Simulation summary

crystal, space group, system, functional, remark, result
gaseous Ge(SH)4, -, name: tetrakis(sulfanyl)germane, binary-encounter-Bethe (BEB) theory on Hartree-Fock orbitals with an ωB97M-V threshold, not checked against measurements, total electron impact ionisation cross-section at 70 eV 18.3 Å²; total electron impact ionisation cross-section at 100 eV 17.1 Å²; total electron impact ionisation cross-section at 200 eV 12.7 Å²; total electron impact ionisation cross-section at 500 eV 7.09 Å²; total electron impact ionisation cross-section at 1000 eV 4.21 Å²
a-HfO2 slab with 6.7 surface OH per nm², -, "reaction [C5H7O2]* + Ru(EtCp)2 → EtCp* + [C5H7O2]Ru(EtCp)* (Ru(EtCp)2 = bis(ethylcyclopentadienyl)ruthenium) at a full inhibitor layer of acetylacetone (enol) (bound by Hacac + OH* → C5H7O2* + H2O; 3.3 per nm²), 1.19 nm² cell, gas at 10 Pa", transition-state theory on optB88-vdW//r2SCAN+rVV10, "not checked against measurements; crowded by its periodic images; from a constrained structure, not a true saddle; one patch of a glass that a learned potential made; the final products' energy is unknown; with estimated vibrations", "base-10 logarithm of the per-site net rate in s⁻¹ at 150 °C, assuming no competing reactions -42.9; base-10 logarithm of the per-site net rate in s⁻¹ at 250 °C, assuming no competing reactions -35.0; base-10 logarithm of the per-site net rate in s⁻¹ at 350 °C, assuming no competing reactions -29.7"
the aqueous equilibrium C2HO4⁻ ⇌ C2O4²⁻ + H⁺, -, "ligand, in any protonation state: oxalate", ωB97M-V/SMD//B3LYP-D4 with no outer waters and a literature proton hydration energy, this method missed its lab check; the method's mean absolute error on like measurements is 3.0 log units, "acid dissociation exponent at 25 °C 7.6; standard free energy of reaction (ΔG°_r, 25 °C) 43.6 kJ/mol"
adsorbed NH3 on the Al/Rh-terminated (110) surface of RhAl, -, 1.01 nm² cell, optB88-vdW//rev-vdW-DF2, not checked against measurements, average adsorption energy per adsorbate at a coverage of 1.0 nm⁻² (negative if bound) -0.87 eV; average adsorption energy per adsorbate at a coverage of 2.0 nm⁻² (negative if bound) -0.81 eV; average adsorption energy per adsorbate at a coverage of 3.0 nm⁻² (negative if bound) -0.72 eV; average adsorption energy per adsorbate at a coverage of 4.0 nm⁻² (negative if bound) -0.67 eV; average adsorption energy per adsorbate at a coverage of 4.9 nm⁻² (negative if bound) -0.60 eV
Ti at the Σ3 (112)[1-10] symmetric tilt grain boundary in fcc Cu, -, "substituting for Cu, 1.6 solute atoms per nm²", PBEsol + Landauer transport, the same calculation in r2SCAN missed its lab check on pure metals' clean boundaries; may not be converged, solute-induced increase in specific grain boundary resistance 0.29 fΩ m²; area-specific resistance 0.394 fΩ m²; average probability of electron reflection 30.8 %; areal Landauer conductance 0.7805 ×10¹⁵ S/m²
SiF4 adsorbate on Si-terminated RhSi(011) with the MnP structure (lattice axes b < a < c), -, -, detailed balance with unit sticking on rev-vdW-DF2, this method missed its lab check on binding energies, log10 k_des(200 °C) in s⁻¹ 12.8; log10 k_des(300 °C) in s⁻¹ 13.1; log10 k_des(400 °C) in s⁻¹ 13.2
NiCp2 adsorbed on amorphous SiO2 with 4.1 OH per nm², -, "coverage 0.69 per nm², intact", r2SCAN+rVV10, "one small patch, and a learned potential made the glass; the surface is metastable, as it has a lower form", net QTAIM charge of the adsorbate 0.06 e; change in vacuum level on adsorption -0.08 eV; magnitude of the net Hirshfeld spin moment on the adsorbate 1.96 μ_B
"indium gallium oxide (amorphous, 3 In per 1 Ga)", -, "O atom (bonded to 2 In and 1 Ga; 3.81 Å from the defect) at an O vacancy (charge +2; the missing O was bonded to 2 In and 2 Ga; nearest metals In at 2.2 Å, Ga at 2.4 Å, In at 2.5 Å, Ga at 2.6 Å and Ga at 3.4 Å)", LAK on r2SCAN geometries, such values missed their lab check; a learned potential made the glass; includes a lasting rearrangement of the glass, electric quadrupole coupling constant C_Q of the O-17 nucleus 4.09 MHz
NH3-mediated Ge–Si bond hydrolysis in Ge(SiH3)(OH)2–SiH3 (SiGe cluster model) in water, -, "3 further explicit waters, etchant at 1 mol/L, an alternative to the lowest path found, direct path with no adduct", LC-ωPBE-D3(BJ)/SMD//B3LYP-D4, this method missed its lab check; ωB97M-V's barriers for Ge and SiGe are far above those from measured etch rates, ΔG‡ at 25 °C (maximum rise in G from the reactants or any prior minimum) 117.7 kJ/mol
bilayer 3R-MoSe2 with stacking sequence AbA-BcB from bottom to top, -, "at +1% biaxial strain, sites lettered from the bottom, anions in capitals", DFT (LDA), not checked against measurements, interlayer spacing d (between the facing atomic planes) 3.013 Å; electrostatic potential of the top vacuum region relative to the bottom one -74.9 mV; rigid-layer shear mode frequency 20.5 cm-1; rigid-layer compressional mode frequency 30.9 cm-1; energy spacing between the highest and second-highest valence bands at K 83 meV; average electrostatic potential at the top-layer atoms relative to the bottom-layer atoms -71.1 mV
rutile cell of 8 TiO2 formula units in which 2 Ga and 2 Sb occupy Ti sites, -, "lowest arrangement found, stress-free, space group Cmmm, the ideal rutile cell's axes a ≤ b", DFT (LDA), the same calculation in r2SCAN+rVV10 missed its lab check; undoped rutile TiO2 comes out much too soft, "soft-mode frequency (E ∥ a) 249 cm-1; soft-mode frequency along the b axis 249 cm-1; ω_soft (E ∥ c) 123 cm-1; soft-mode fraction of the ionic dielectric tensor component ε_ion,aa 0.44; Δε_soft/ε_ion along b 0.44; relative contribution of the soft mode to the lattice dielectric constant along c 0.67"
clean W(110) surface, -, "reaction MoF6 → MoF4* + F* + F* (in which further bonds part too), 1.13 nm² cell", optB88-vdW//r2SCAN+rVV10, not checked against measurements; other bonds change too, "reaction energy with the products still adsorbed and the surface annealed, referenced to the separated reactants -5.07 eV"
S substituting for Al at the (211) twin boundary in θ-CuAl2, -, 2.71 solute atoms per nm², r2SCAN + Landauer transport, this method missed its lab check on pure metals' clean boundaries; may include another fault beside the boundary; may not be converged, solute-induced increase in specific grain boundary resistance 0.295 fΩ m²; area-specific resistance 1.21 fΩ m²; average probability of electron reflection 53.5 %; areal Landauer conductance 0.4426 ×10¹⁵ S/m²
bixbyite In2O3, -, "F–H defect pair (F_i–H_i), charge +1, spin 1/2, about C1 symmetry", r2SCAN on HSE06 geometries, the defect's images may have set the spin's place, net unpaired spin on all fluorine atoms combined 0.02 electrons; net unpaired spin on all hydrogen atoms combined 0.00 electrons; net unpaired spin on all indium atoms combined -0.02 electrons; net unpaired spin on all oxygen atoms combined 1.00 electrons
"anatase TiO2:Sr,H (1 Sr replacing Ti, 2 interstitial H, 16-formula-unit cell)", -, "lowest arrangement found, stress-free, space group C2, the ideal anatase cell's axes a ≤ b", r2SCAN+rVV10, this method missed its lab check, "soft-mode frequency (E ∥ a) 254 cm-1; soft-mode frequency along the b axis 254 cm-1; ω_soft (E ∥ c) 325 cm-1; soft-mode fraction of the ionic dielectric tensor component ε_ion,aa 0.10; Δε_soft/ε_ion along b 0.10; relative contribution of the soft mode to the lattice dielectric constant along c 0.16"
"vacancy-compensated Be-doped Pca2₁ HfO2, Be on 3.12% of cation sites and vacancies on 1.56% of O sites", -, "stress-free, one quasi-random Hf31BeO63 cell", DFT (LDA), not checked against measurements, a 5.182 Å; b lattice parameter 4.992 Å; lattice constant c 4.987 Å
wurtzite AlN alloyed with Y at 33.3% of the cation sites, -, "(0001) film at +3% biaxial strain, one quasi-random Al32Y16N48 cell", r2SCAN+rVV10, not checked against measurements, a 3.446 Å; lattice constant c 5.005 Å
"cleavage of fluorine from surface-bound TiF2, with TiF and F both staying adsorbed, on Al3Ti(110) terminated by aluminum", -, -, rev-vdW-DF2, -, "d_TS(Ti-F), breaking bond 3.34 Å; magnitude of the TS imaginary frequency with the slab atoms held fixed 73 cm-1; net adsorbate charge at the transition state from Bader analysis -0.39 e; ZPE correction to E_a,fwd -0.02 eV"
short-circuited Pd(111)/wurtzite Al0.67Sc0.33N(0001)/Pd(111) capacitor, -, "8 cation planes thick, ordered alloy with zigzag chains of the rarer cation, fcc Pd strained to fit the film, abrupt single-domain model", r2SCAN+rVV10, the same calculation in HSE06 missed its lab check, n-type Schottky barrier with polarisation pointing away from the interface 2.03 eV; φ_Bn at the interface where P points from the film into the electrode 1.76 eV; φ_Bp at the interface where P points from the electrode into the film 1.19 eV; depth of the valence-band maximum below the electrode Fermi level (P toward the interface) 1.46 eV
amorphous InGaZnO4 with an areal OH density of 6.9 groups/nm², -, "reaction O-SiH3* + H2O → O-SiH2(OH)* + H2 (co-reactant's ligand exchange; following O-H* + SiH3(NiPr2) → O-SiH3* + HNiPr2; the grafted Si is bonded to one O of the surface), 1.16 nm² cell", r2SCAN+rVV10, one patch of a glass that a learned potential made, lower bound on ν_imag at the transition state 131 cm-1
gas-phase reaction SiCl(CH3)3 + Si(NH2)4 → Si(CH3)3(NHSi(NH2)3) + HCl, -, second reactant: a molecular model of an amino group; surface modeled: silicon nitride, ωB97X-D3(BJ), -, "d(Si–N) of the new bond in the first product 1.74 Å; Si-N Mayer BO (bond formed, product 1) 1.07; Hirshfeld atomic charge of the silicon at the reaction centre in the first product 0.42 e; new H–Cl bond length in the second product 1.28 Å; second-product Mayer bond order for the newly created H–Cl bond 0.99"
"indium gallium oxide (amorphous, 1 In per 5 Ga)", -, "O atom (bonded to 2 In and 1 Ga at 1.81 to 2.14 Å), defect-free, quenched sample 2", DFT (r2SCAN), such values missed their lab check; a learned potential made the glass, electric quadrupole coupling constant C_Q of the O-17 nucleus 5.04 MHz; EFG asymmetry parameter η 0.74
the reaction CH3CHCHCH2* → CH2CHCHCH2* + H* on Ru(10-15), -, -, rev-vdW-DF2, this method missed its lab check, reaction barrier measured from the adsorbed reactant 0.06 eV
"polar orthorhombic (Pca21) ZrO2 with Gd on 6.25% of the cation sites, Sc on 6.25% of the cation sites and compensating vacancies on 3.12% of the O sites", -, "stress-free, one quasi-random Zr28Gd2Sc2O62 cell, single domain, axis 1 the long one and 3 along the polarization as counted from fluorite", DFT (r2SCAN), not checked against measurements; a more distorted form of the stress-free polar phase is lower, elastic stiffness C11 326 GPa; elastic stiffness C22 364 GPa; elastic stiffness C33 374 GPa; elastic stiffness C23 126 GPa; elastic stiffness C13 107 GPa; elastic stiffness C12 133 GPa
"BF3 on bare, buckled-dimer Si0.5Ge0.5(100) with p(2×2) periodicity", -, "coverage 0.82 per nm², reacted: split into BF2 (on Ge) and F (on Si), 1 B-F bond opened", rev-vdW-DF2//r2SCAN+rVV10, the same calculation in r2SCAN+rVV10 missed its lab check; one random arrangement of the alloy; other products may be lower, reactive adsorption energy E_ads vs. gas-phase adsorbate (more negative = stronger binding) -0.97 eV
"hydroxylated α-Al2O3(0001), with 15.3 bridging OH per nm²", -, "ordered monolayer of the aminosilane C14H16F17NSi (O-H* + R-SiMe2(NMe2) → O-SiMe2R* + HNMe2, R = 1H,1H,2H,2H-perfluorodecyl)", optB88-vdW on rev-vdW-DF2 geometries, "not checked against measurements; a small difference, which magnifies errors", "ΔE per added molecule (2.04 → 2.56 molecules/nm², ΔE < 0 favorable) -1.4 eV; ΔE per added molecule (2.56 → 3.41 molecules/nm², ΔE < 0 favorable) 5.9 eV"
formation of WCl5 and HCl from WCl6 and a free H atom via gas-phase abstraction, -, -, transition-state theory with Eckart tunneling on ωB97M-V//ωB97X-D3(BJ), not checked against measurements; a lower saddle may exist; strong spin-orbit coupling is left out, "log10 P_rxn (per collision, T = 100 °C, high-pressure limit) -2.2; log10 P_rxn (per collision, T = 200 °C, high-pressure limit) -1.9; log10 P_rxn (per collision, T = 300 °C, high-pressure limit) -1.7; log10 P_rxn (per collision, T = 400 °C, high-pressure limit) -1.6"
diamond cubic Si, Fd-3m, "Al on Si's site next to B on Si's site, in its lowest form at each charge", DFT (r2SCAN), -, "lowest principal elastic dipole moment at charge 0 (positive sign: defect expands the lattice) -15.2 eV; intermediate principal elastic dipole component, charge 0 (sign convention: positive = expansive) -2.9 eV; P_1 in the 0 charge state (elastic dipole principal values ordered P_1 ≥ P_2 ≥ P_3, positive for dilatation of the crystal) -2.9 eV"
"WSe2-on-WSe2-on-MoSe2 trilayer whose layers occupy AbA, BaB and AbA sites", -, "sites lettered from the bottom, anions in capitals, strained to a common lattice", r2SCAN+rVV10, not checked against measurements, in-plane lattice parameter a 3.303 Å; in-plane strain ε_xx = ε_yy of the MoSe2 layer 0.02 %; in-plane strain ε_xx = ε_yy of the WSe2 layer -0.01 %; interlayer binding energy E_b per interface 22.18 meV/Å^2; electrostatic potential of the top vacuum region relative to the bottom one 35.3 mV; OOP 2D polarization (positive when pointing up) 0.313 pC/m
"cleavage of hydrogen from surface-bound CH2NH2, with CHNH2 and H both staying adsorbed, on NiSi2(111) terminated by silicon", -, -, rev-vdW-DF2, this method missed its lab check, reaction barrier measured from the adsorbed reactant 1.28 eV
BN, F-43m, "Al on B's site next to a vacancy of B, in the lowest form on its migration path", hybrid DFT (HSE06), a rival form or path lies close; not checked against measurements, "relaxation volume for q = -3, E_F at the VBM 11.8 Å³; relaxation volume ΔV_rel of the -3 charge state, Fermi energy at the conduction band edge 10.2 Å³"
ilmenite phase of YAlO3, -, "stress-free, space group R-3", HSE06 on r2SCAN+rVV10 geometries, not checked against measurements; the ilmenite-type cell's phonons weren't tested, theoretical E_gap 6.57 eV